Computed values

formula & case & method & remark & kt² [%] \\
\hline
wurtzite AlN co-doped with Li (4.17% of cation sites) and Hf (8.33% of cation sites) & 0 GPa, Al42Hf4Li2N48 quasirandom supercell, single configuration & GGA-PBEsol & the same calculation in r2SCAN+rVV10 missed its lab check & 11.5 \\
wurtzite AlN with La on 33.3% of the cation sites & (0001) film at -3% biaxial strain, one quasi-random Al32La16N48 cell & DFT-LDA & the same calculation in r2SCAN+rVV10 missed its lab check; functionals disagree widely & 1.1 \\
wurtzite GaN alloyed with Lu at 16.7% of the cation sites & (0001) growth plane, +1% biaxial strain, disorder represented by a single quasi-random Ga40Lu8N48 supercell & DFT-LDA & not checked against measurements & 7.1 \\
wurtzite ZnO doped with Mg (25% of all cation sites), with the dopants filling adjacent c-planes in sequence & no applied stress or strain, modeled with a Zn36Mg12O48 cell & GGA-PBEsol & not checked against measurements & 10.4 \\
wurtzite Ga0.75Sc0.25N alloyed with La at 4.17% of the cation sites & 0 GPa, Ga34Sc12La2N48 quasirandom supercell, single configuration & GGA-PBEsol & not checked against measurements & 8.2 \\
wurtzite AlN co-doped with Ga (12.5% of cation sites) and La (12.5% of cation sites) & 0 GPa, Al36Ga6La6N48 quasirandom supercell, single configuration & r²SCAN & the same calculation in r2SCAN+rVV10 missed its lab check & 5.4 \\
wurtzite AlN co-doped with Be (8.33% of cation sites) and Ge (8.33% of cation sites) & 0 GPa, Al40Be4Ge4N48 quasirandom supercell, single configuration & r²SCAN & the same calculation in r2SCAN+rVV10 missed its lab check & 5.3 \\
wurtzite Al0.83Sc0.17N alloyed with Ga at 8.33% of the cation sites & 0 GPa, Al36Sc8Ga4N48 quasirandom supercell, single configuration & HSE & the same calculation in r2SCAN+rVV10 missed its lab check & 11.3 \\